Computed values

Within SevenNet-l3i5 (machine-learned potential), Rb (P1) is found to have a total energy with respect to the I41/amd structure of 0.000 meV/atom.
H₂O (P4₂nm) was studied in r2SCAN+D3(BJ), where its total energy with respect to the I41/amd structure equals 4.46 meV/atom.
LaNaS₂ (R3̄m) was studied in SevenNet-0+D3(BJ) (machine-learned potential), where its total energy with respect to the I41/amd structure equals 0.06 meV/atom.